DFT results

TaReS2Te2 (P-6m2); DFT (PBE); density of electronic states g(E) within roughly 0.2 eV on either side of the Fermi level 1.036 states/eV per atom
hexagonal close-packed osmium; DFT (r2SCAN); density of electronic states g(E) within roughly 0.2 eV on either side of the Fermi level 0.561 states/eV per atom; mean Fermi speed 8.154 10⁵ m/s; isotropically averaged Drude plasma energy 8.615 eV; Drude ħω_p (ab-plane component) 8.097 eV; ωp ∥ c 9.566 eV; orientationally averaged ρλ figure of merit 5.566 10⁻¹⁶ Ω m²
Ta2AlN3 (Immm), at 8 GPa; DFT-LDA; density of electronic states g(E) within roughly 0.2 eV on either side of the Fermi level 0.258 states/eV per atom
Ag4SrCS (No. 187), lattice fixed to that of Na4SrCS; DFT (PBEsol); density of electronic states g(E) within roughly 0.2 eV on either side of the Fermi level 0.361 states/eV per atom
NaBa3N (No. 194), shear strain of +3% between the [0001] and [1-100] directions; DFT (r2SCAN); density of electronic states g(E) within roughly 0.2 eV on either side of the Fermi level 0.676 states/eV per atom; elastic strain energy 0.087 meV atom⁻¹; shear stress 0.033 GPa
MoNiSi4 (No. 166), under an applied pressure of 2.5 GPa; rSCAN (remark: doubtful); density of electronic states g(E) within roughly 0.2 eV on either side of the Fermi level 0.206 states/eV per atom
TiNbRu4Al2 (No. 123), -2% biaxial strain parallel to (001); LAK; density of electronic states g(E) within roughly 0.2 eV on either side of the Fermi level 0.549 states/eV per atom
TiCu (P-6m2), at 7.5 GPa; DFT (PBE); density of electronic states g(E) within roughly 0.2 eV on either side of the Fermi level 0.970 states/eV per atom; mean Fermi speed 3.140 10⁵ m/s
TiMo (No. 67); DFT (PBEsol); density of electronic states g(E) within roughly 0.2 eV on either side of the Fermi level 1.360 states/eV per atom
TiMo7 (No. 10); LDA (VWN); density of electronic states g(E) within roughly 0.2 eV on either side of the Fermi level 0.553 states/eV per atom
Ti6MgAlC2 (P4/mmm); DFT (r2SCAN); density of electronic states g(E) within roughly 0.2 eV on either side of the Fermi level 0.546 states/eV per atom
Ga3SbN4 (No. 215); DFT (PBE); density of electronic states g(E) within roughly 0.2 eV on either side of the Fermi level 0.254 states/eV per atom
Ni4AgCuSn2 (No. 166); revPBE; density of electronic states g(E) within roughly 0.2 eV on either side of the Fermi level 0.607 states/eV per atom
CrBi2SnO6 (No. 146); DFT (PBE); density of electronic states g(E) within roughly 0.2 eV on either side of the Fermi level 0.227 states/eV per atom; electron spin polarization in an energy window around EF -20.42 %; maximum atom-resolved spin moment 2.860 μ_B
Sb2NAs (No. 115); DFT-LDA; density of electronic states g(E) within roughly 0.2 eV on either side of the Fermi level 0.262 states/eV per atom; mean Fermi speed 4.521 10⁵ m/s
RuCo (No. 65); DFT (r2SCAN); density of electronic states g(E) within roughly 0.2 eV on either side of the Fermi level 0.988 states/eV per atom; mean Fermi speed 4.752 10⁵ m/s; electron spin polarization in an energy window around EF -29.80 %; maximum atom-resolved spin moment 2.118 μ_B
Ca2AuInO4 (No. 123), lattice fixed to that of Ca2AuGaO4; RPBE; density of electronic states g(E) within roughly 0.2 eV on either side of the Fermi level 0.155 states/eV per atom
CsCl-type RhIn; DFT (r2SCAN); density of electronic states g(E) within roughly 0.2 eV on either side of the Fermi level 0.521 states/eV per atom; mean Fermi speed 3.991 10⁵ m/s
Ti2NbN3 (No. 139); DFT (PBE); density of electronic states g(E) within roughly 0.2 eV on either side of the Fermi level 0.427 states/eV per atom
Ga3Pb (No. 221); DFT (r2SCAN) (remark: doubtful); density of electronic states g(E) within roughly 0.2 eV on either side of the Fermi level 0.330 states/eV per atom; mean Fermi speed 13.78 10⁵ m/s
NiCu2Ag (No. 123); WC (remark: doubtful); density of electronic states g(E) within roughly 0.2 eV on either side of the Fermi level 0.528 states/eV per atom; mean Fermi speed 4.935 10⁵ m/s
niobium carbide (No. 187), lattice fixed to that of NbN; DFT-LDA; density of electronic states g(E) within roughly 0.2 eV on either side of the Fermi level 0.738 states/eV per atom; mean Fermi speed 4.034 10⁵ m/s
rock-salt LaP (Fm-3m); AM05 (remark: doubtful); density of electronic states g(E) within roughly 0.2 eV on either side of the Fermi level 0.108 states/eV per atom
W2Ti (Fmmm); MS2; density of electronic states g(E) within roughly 0.2 eV on either side of the Fermi level 0.973 states/eV per atom; mean Fermi speed 4.529 10⁵ m/s